Relaxed structures from a DFT study of Be on Ga's site next to Sc on Ga's site in GaN (P63mc)

They can include metastable forms, forms that only their symmetry keeps from distorting, and reference structures, such as a clean host or a free molecule. Many lattices were held, and may come from another functional. Learned potentials proposed many of the starting structures, and made any amorphous part.

A supercell with the defect (1 Be, 34 Ga, 36 N and 1 Sc atoms, net moment 1 μB), relaxed in r2SCAN:
72
Lattice="-7.9599 2.7574 5.1846 7.9599 -2.7574 5.1846 4.7759 8.2721 5.1846" pbc="T T T"
N 0.015 1.846 1.931
Ga -1.566 0.936 2.594
Ga 1.595 0.927 2.601
N 6.376 -1.834 4.548
N 1.597 0.917 4.546
N -3.186 3.674 4.55
N -1.542 0.93 4.552
N 4.758 0.931 4.554
N 3.164 3.648 4.551
N -0.003 3.67 4.551
Ga 4.787 -0.911 5.177
Ga -3.131 1.836 5.193
Ga 0.04 1.838 5.239
Ga 3.159 1.823 5.24
Ga 6.347 1.851 5.193
Ga -1.596 4.593 5.181
Ga 1.585 4.596 5.182
Ga 4.747 4.576 5.181
Ga 3.147 7.358 5.189
N 4.796 -0.91 7.129
N -3.145 1.836 7.147
N 6.334 1.835 7.146
N -4.78 4.589 7.115
N -1.596 4.593 7.136
N 1.592 4.604 7.134
N 4.766 4.592 7.134
N 7.952 4.595 7.136
N 0.003 7.332 7.128
N 3.184 7.363 7.144
N 0.112 1.818 7.184
N 3.079 1.807 7.185
N 6.379 7.36 7.164
Ga -1.519 0.932 7.781
Ga 4.712 0.927 7.783
Ga 7.941 0.92 7.78
Ga -3.189 3.679 7.78
Ga 0.001 3.682 7.777
Ga 3.176 3.671 7.775
Ga 6.359 3.675 7.774
Ga 9.544 3.683 7.775
Ga -4.795 6.415 7.783
Ga -1.595 6.429 7.778
Ga 1.603 6.428 7.782
Ga 4.782 6.436 7.772
Ga 7.981 6.438 7.773
Ga 0.077 9.158 7.776
Be 1.592 1.366 7.895
N 1.59 1.08 9.545
N -0.02 3.717 9.731
N 3.192 3.701 9.727
N 6.361 3.677 9.727
N 9.53 3.677 9.726
N -1.599 6.448 9.73
N 1.606 6.424 9.731
N 4.778 6.435 9.73
N 7.973 6.433 9.731
N -3.283 9.146 9.703
N 0.107 9.145 9.704
Ga 0.008 1.872 10.337
Ga 3.18 1.86 10.336
Ga 6.374 7.362 10.335
Sc -1.587 10.171 10.259
Ga 1.592 4.595 10.373
Ga 4.776 4.6 10.363
Ga 7.948 4.593 10.361
Ga 0.015 7.334 10.368
Ga 3.187 7.361 10.36
N 1.582 4.597 12.328
N 4.762 4.575 12.315
N 6.37 7.147 12.286
N 3.17 7.366 12.31
Ga 4.702 6.402 12.962

A supercell with the defect (1 Be, 34 Ga, 36 N and 1 Sc atoms, net moment 1 μB), relaxed in HSE06:
72
Lattice="-7.9599 2.7574 5.1846 7.9599 -2.7574 5.1846 4.7759 8.2721 5.1846" pbc="T T T"
N 0.015 1.847 1.933
Ga -1.565 0.937 2.594
Ga 1.594 0.928 2.602
N 6.377 -1.832 4.549
N 1.597 0.914 4.549
N -1.542 0.93 4.553
N 4.758 0.931 4.556
N 3.164 3.648 4.551
N -3.186 3.676 4.551
N -0.003 3.67 4.552
Ga 4.787 -0.911 5.176
Ga -3.13 1.837 5.192
Ga 0.041 1.838 5.239
Ga 3.157 1.823 5.24
Ga 6.347 1.852 5.193
Ga -1.596 4.593 5.181
Ga 1.585 4.595 5.181
Ga 4.746 4.576 5.18
Ga 3.146 7.358 5.187
N 4.796 -0.909 7.13
N -3.144 1.836 7.147
N 6.334 1.837 7.147
N -4.78 4.587 7.117
N -1.597 4.594 7.137
N 1.593 4.604 7.135
N 4.766 4.593 7.133
N 7.952 4.595 7.135
N 0.004 7.33 7.128
N 3.183 7.365 7.142
N 0.11 1.824 7.186
N 3.08 1.813 7.186
N 6.378 7.36 7.171
Ga -1.519 0.932 7.783
Ga 4.712 0.929 7.784
Ga 7.941 0.922 7.779
Ga -3.189 3.679 7.779
Ga 0 3.687 7.778
Ga 3.177 3.676 7.775
Ga 6.358 3.676 7.773
Ga 9.542 3.682 7.774
Ga -4.796 6.412 7.781
Ga -1.595 6.43 7.778
Ga 1.603 6.426 7.78
Ga 4.778 6.435 7.77
Ga 7.984 6.436 7.771
Ga 0.09 9.15 7.779
Be 1.593 1.394 7.906
N 1.589 1.079 9.552
N -0.021 3.72 9.733
N 3.191 3.703 9.728
N 6.361 3.677 9.727
N 9.531 3.676 9.725
N -1.599 6.449 9.731
N 1.606 6.426 9.73
N 4.774 6.433 9.726
N 7.977 6.43 9.727
N -3.281 9.148 9.703
N 0.106 9.148 9.705
Ga 0.007 1.876 10.337
Ga 3.18 1.864 10.336
Ga 6.374 7.354 10.313
Sc -1.587 10.172 10.267
Ga 1.592 4.597 10.373
Ga 4.775 4.599 10.363
Ga 7.949 4.591 10.36
Ga 0.015 7.334 10.367
Ga 3.188 7.361 10.359
N 1.582 4.597 12.329
N 4.76 4.571 12.316
N 6.371 7.107 12.268
N 3.171 7.366 12.311
Ga 4.691 6.392 12.964

A supercell with the defect (1 Be, 34 Ga, 36 N and 1 Sc atoms, net moment 1 μB), relaxed in PBEsol:
72
Lattice="-7.9599 2.7574 5.1846 7.9599 -2.7574 5.1846 4.7759 8.2721 5.1846" pbc="T T T"
N 0.01 1.843 1.926
Ga -1.582 0.929 2.587
Ga 1.591 0.92 2.596
N 6.377 -1.833 4.541
N -1.547 0.927 4.542
N 1.598 0.923 4.535
N 4.764 0.931 4.545
N -3.182 3.677 4.547
N -0.003 3.671 4.549
N 3.168 3.651 4.551
Ga 4.787 -0.909 5.178
Ga -3.139 1.835 5.186
Ga 0.034 1.834 5.234
Ga 3.158 1.823 5.234
Ga 6.352 1.852 5.188
Ga -1.595 4.595 5.186
Ga 1.584 4.596 5.183
Ga 4.745 4.585 5.187
Ga 3.153 7.355 5.185
N 4.792 -0.912 7.125
N -3.16 1.836 7.144
N 6.345 1.837 7.143
N -4.776 4.598 7.116
N -1.582 4.59 7.141
N 1.588 4.603 7.135
N 4.757 4.588 7.143
N 7.954 4.598 7.142
N -0.006 7.364 7.135
N 3.183 7.357 7.143
N 0.103 1.792 7.171
N 3.094 1.793 7.172
N 6.371 7.355 7.159
Ga -1.534 0.926 7.769
Ga 4.716 0.923 7.776
Ga 7.944 0.913 7.777
Be 1.574 0.962 7.78
Ga 0.016 3.635 7.772
Ga 3.154 3.633 7.774
Ga -3.188 3.68 7.772
Ga 6.354 3.675 7.776
Ga 9.549 3.68 7.779
Ga -4.779 6.43 7.78
Ga -1.591 6.433 7.78
Ga 1.585 6.437 7.778
Ga 4.78 6.434 7.79
Ga 7.963 6.443 7.79
Ga 0 9.219 7.753
N 1.594 1.06 9.567
N -0.017 3.715 9.728
N 3.196 3.7 9.727
N 6.362 3.679 9.729
N 9.525 3.68 9.73
N 1.606 6.422 9.729
N 7.96 6.446 9.749
N -1.597 6.45 9.736
N -3.287 9.144 9.697
N 0.114 9.141 9.696
N 4.79 6.445 9.75
Sc -1.584 10.161 10.247
Ga 0.024 1.865 10.324
Ga 3.167 1.854 10.33
Ga 1.593 4.594 10.37
Ga 4.777 4.606 10.373
Ga 7.944 4.604 10.371
Ga 0.017 7.343 10.369
Ga 3.187 7.361 10.363
Ga 6.372 7.387 10.436
N 1.586 4.596 12.327
N 4.778 4.602 12.323
N 3.173 7.36 12.31
N 6.371 7.47 12.403
Ga 4.777 6.459 12.941

A supercell with the defect (1 Be, 34 Ga, 36 N and 1 Sc atoms, net moment 1 μB), relaxed in RPBE:
72
Lattice="-7.9599 2.7574 5.1846 7.9599 -2.7574 5.1846 4.7759 8.2721 5.1846" pbc="T T T"
N 0.011 1.842 1.923
Ga -1.581 0.93 2.587
Ga 1.591 0.919 2.593
N 6.378 -1.834 4.541
N -1.546 0.928 4.543
N 1.598 0.922 4.532
N 4.762 0.932 4.546
N -3.183 3.677 4.548
N -0.003 3.669 4.549
N 3.168 3.65 4.553
Ga 4.788 -0.909 5.176
Ga -3.139 1.835 5.187
Ga 0.036 1.832 5.236
Ga 3.156 1.821 5.237
Ga 6.351 1.852 5.188
Ga -1.595 4.594 5.186
Ga 1.584 4.596 5.183
Ga 4.746 4.586 5.187
Ga 3.154 7.355 5.186
N 4.793 -0.912 7.125
N -3.157 1.835 7.146
N 6.341 1.835 7.144
N -4.776 4.598 7.113
N -1.58 4.587 7.142
N 1.587 4.604 7.135
N 4.755 4.586 7.145
N 7.953 4.598 7.143
N -0.008 7.367 7.136
N 3.184 7.357 7.144
N 0.117 1.784 7.176
N 3.079 1.784 7.178
N 6.371 7.354 7.151
Ga -1.529 0.925 7.768
Ga 4.711 0.923 7.775
Ga 7.942 0.912 7.776
Be 1.576 0.962 7.777
Ga 0.018 3.63 7.771
Ga 3.151 3.629 7.773
Ga -3.188 3.68 7.771
Ga 6.353 3.674 7.776
Ga 9.549 3.681 7.779
Ga -4.778 6.43 7.78
Ga -1.591 6.432 7.781
Ga 1.584 6.438 7.778
Ga 4.783 6.434 7.79
Ga 7.962 6.444 7.789
Ga -0.002 9.224 7.753
N 1.595 1.06 9.552
N -0.018 3.716 9.729
N 3.196 3.701 9.728
N 6.362 3.678 9.73
N 9.525 3.681 9.731
N 1.606 6.423 9.73
N -1.597 6.451 9.737
N -3.283 9.145 9.699
N 0.11 9.143 9.698
N 4.794 6.446 9.752
N 7.958 6.448 9.75
Sc -1.584 10.166 10.242
Ga 0.026 1.864 10.32
Ga 3.165 1.853 10.327
Ga 1.593 4.594 10.37
Ga 4.778 4.606 10.374
Ga 7.944 4.605 10.371
Ga 0.016 7.344 10.37
Ga 3.188 7.361 10.361
Ga 6.372 7.389 10.442
N 1.585 4.596 12.329
N 4.779 4.603 12.325
N 3.173 7.359 12.31
N 6.371 7.488 12.412
Ga 4.78 6.463 12.94
